Q: What does HSE12s give for a (100)-oriented slab of K2CdSiTe4 (~13 Å thick, indexed on the ordered crystal's axes, outermost Te replaced by Se)?
A: The computed band gap is 2.30 eV.